The Na_i defect in cubic CdS [No. 216] was studied in DD-RSH-CAM, where its Na–S nearest-neighbour bond length for charge +1 equals 2.55 Å.